{"compound": "cubic Ti3Te", "space_group": "Pm-3m", "method": "DFT-LDA", "average DOS within approximately ±0.2 eV of the Fermi level [states/eV per atom]": 1.384}
{"compound": "monoclinic ZrTiSe2Te2", "space_group": "P2/m", "system": "free-standing 2D crystal, 2-layer", "method": "DFT-LDA", "average DOS within approximately ±0.2 eV of the Fermi level [states/eV per atom]": 0.293}
{"compound": "cubic ZrPtIn (110)", "space_group": "F-43m", "system": "film thickness 4.5 Å", "method": "r2SCAN meta-GGA", "average DOS within approximately ±0.2 eV of the Fermi level [states/eV per atom]": 1.178}
{"compound": "tetragonal AgSO4 (100)", "space_group": "I-4", "system": "film thickness 5.9 Å", "method": "HSEsol", "average DOS within approximately ±0.2 eV of the Fermi level [states/eV per atom]": 0.414}
{"compound": "tetragonal Nb6VPd", "space_group": "I4/mmm", "method": "DFT (PBEsol)", "average DOS within approximately ±0.2 eV of the Fermi level [states/eV per atom]": 0.937}
{"compound": "monoclinic Y2PdGe (110)", "space_group": "P21/m", "system": "film thickness 10.0 Å", "method": "DFT-LDA", "average DOS within approximately ±0.2 eV of the Fermi level [states/eV per atom]": 0.878}
{"compound": "MgLaPdAg", "space_group": "R3m", "system": "(11-20) surface, 7.0 Å film", "method": "DFT (PBEsol)", "average DOS within approximately ±0.2 eV of the Fermi level [states/eV per atom]": 0.516}
{"compound": "tetragonal Mg3Zn2In (110)", "space_group": "P4/mmm", "system": "film thickness 6.9 Å", "method": "LDA (VWN)", "remark": "doubtful", "average DOS within approximately ±0.2 eV of the Fermi level [states/eV per atom]": 0.367}
{"compound": "NiAs-type TiSe", "space_group": "P63/mmc", "method": "WC", "average DOS within approximately ±0.2 eV of the Fermi level [states/eV per atom]": 0.676, "average electron speed at the Fermi level [10⁵ m/s]": 2.432}
{"compound": "tetragonal Y5SiSe4 (100)", "space_group": "I4/m", "system": "film thickness 18.1 Å", "method": "r2SCAN+SOC", "average DOS within approximately ±0.2 eV of the Fermi level [states/eV per atom]": 0.380}
{"compound": "hexagonal NbS2", "space_group": "P-6m2", "system": "free-standing 2D crystal, 3-layer", "method": "rVV10", "average DOS within approximately ±0.2 eV of the Fermi level [states/eV per atom]": 0.955}
{"compound": "Ti4MoNi", "space_group": "P4/mmm", "method": "r2SCAN meta-GGA", "average DOS within approximately ±0.2 eV of the Fermi level [states/eV per atom]": 1.387}
{"compound": "RuNiCuAl2", "space_group": "I4mm", "system": "(110) surface, 6.3 Å film", "method": "r2SCAN meta-GGA", "average DOS within approximately ±0.2 eV of the Fermi level [states/eV per atom]": 0.517}
{"compound": "tetragonal RbCuFCl2 (100)", "space_group": "I4/mcm", "system": "film thickness 10.9 Å", "method": "r2SCAN+D4", "remark": "doubtful: the k-mesh, or the interpolation on it, may be too coarse", "average DOS within approximately ±0.2 eV of the Fermi level [states/eV per atom]": 0.226}
{"compound": "orthorhombic Ag2ZnF5 (010)", "space_group": "Cmcm", "system": "film thickness 10.8 Å", "method": "DFT (PBEsol)", "average DOS within approximately ±0.2 eV of the Fermi level [states/eV per atom]": 0.467}
{"compound": "tetragonal CaPt3P (100)", "space_group": "I4mm", "system": "film thickness 4.0 Å", "method": "r2SCAN+SOC", "average DOS within approximately ±0.2 eV of the Fermi level [states/eV per atom]": 0.462}
{"compound": "rhombohedral In2Ga2PSb3", "space_group": "R-3m", "method": "DFT (PBEsol)", "average DOS within approximately ±0.2 eV of the Fermi level [states/eV per atom]": 0.451, "polycrystalline shear modulus in the Voigt-Reuss-Hill approximation [GPa]": 25.70, "E_VRH [GPa]": 68.05, "elastic tensor component C11 [GPa]": 100.5, "elastic tensor component C12 [GPa]": 39.24, "elastic tensor component C13 [GPa]": 52.86}
{"compound": "ScAuSn", "system": "(10-10) film, about 8 Å thick (on the ordered crystal's own axes), with Pd for the outermost Au", "method": "HSE06 hybrid DFT", "average DOS within approximately ±0.2 eV of the Fermi level [states/eV per atom]": 0.548}
{"compound": "hexagonal Ca2PdAl3 (10-10)", "space_group": "P63/mmc", "system": "film thickness 14.5 Å", "method": "DFT (PBEsol)", "remark": "doubtful", "average DOS within approximately ±0.2 eV of the Fermi level [states/eV per atom]": 0.421}
{"compound": "TiRh3", "system": "(111)-oriented film, approximately 13 Å thick", "method": "DFT-LDA", "average DOS within approximately ±0.2 eV of the Fermi level [states/eV per atom]": 1.024}
{"compound": "rhombohedral Ba2RhNi", "space_group": "R3m", "method": "r2SCAN+rVV10", "average DOS within approximately ±0.2 eV of the Fermi level [states/eV per atom]": 0.451, "average electron speed at the Fermi level [10⁵ m/s]": 3.040, "spin polarization around the Fermi energy [%]": 13.62, "highest spin magnetic moment among all atomic sites [Bohr magnetons]": 0.080}
{"compound": "Sc5Pd4Al", "system": "(101)-oriented film, thickness ≈ 10 Å, indexed as {510} in the underlying cubic cell", "method": "r2SCAN meta-GGA", "average DOS within approximately ±0.2 eV of the Fermi level [states/eV per atom]": 0.708}
{"compound": "CaLaSe2", "space_group": "I41/amd", "system": "(001) surface, 17.8 Å film", "method": "DFT (PBEsol)", "remark": "doubtful: the k-mesh, or the interpolation on it, may be too coarse", "average DOS within approximately ±0.2 eV of the Fermi level [states/eV per atom]": 0.343}
{"compound": "tetragonal UCuSb2 (101)", "space_group": "P4/nmm", "system": "film thickness 7.8 Å", "method": "DFT (PBEsol)", "average DOS within approximately ±0.2 eV of the Fermi level [states/eV per atom]": 2.135, "spin polarization around the Fermi energy [%]": 79.05, "highest spin magnetic moment among all atomic sites [Bohr magnetons]": 2.216}
{"compound": "tetragonal BaLa4", "space_group": "I4/mmm", "method": "TASK", "average DOS within approximately ±0.2 eV of the Fermi level [states/eV per atom]": 1.289}
{"compound": "monoclinic Pt2Pd2Sn (110)", "space_group": "C2/m", "system": "film thickness 10.2 Å", "method": "TM", "average DOS within approximately ±0.2 eV of the Fermi level [states/eV per atom]": 0.795}
{"compound": "ScPd2Pb", "space_group": "Fm-3m", "system": "(110) surface, 9.3 Å film", "method": "HSE06 hybrid DFT", "average DOS within approximately ±0.2 eV of the Fermi level [states/eV per atom]": 0.444}
{"compound": "rhombohedral Nb3PdS6 (11-20)", "space_group": "R-3", "system": "film thickness 11.6 Å", "method": "r2SCAN meta-GGA", "average DOS within approximately ±0.2 eV of the Fermi level [states/eV per atom]": 0.368}
{"compound": "tetragonal Ti2In3 (110)", "space_group": "P4/m", "system": "film thickness 9.5 Å", "method": "HSE06 hybrid DFT", "average DOS within approximately ±0.2 eV of the Fermi level [states/eV per atom]": 0.621}
{"compound": "tetragonal SrCa2Zn2", "space_group": "I4/mmm", "method": "r2SCAN+SOC", "average DOS within approximately ±0.2 eV of the Fermi level [states/eV per atom]": 0.905}
{"compound": "hexagonal Mg3La3PdIn2 (10-10)", "space_group": "P-62m", "system": "film thickness 6.6 Å", "method": "r2SCAN meta-GGA", "remark": "doubtful", "average DOS within approximately ±0.2 eV of the Fermi level [states/eV per atom]": 1.265}
{"compound": "tetragonal Pd8Au (100)", "space_group": "I4/mmm", "system": "film thickness 8.3 Å", "method": "DFT (PBEsol)", "average DOS within approximately ±0.2 eV of the Fermi level [states/eV per atom]": 2.130}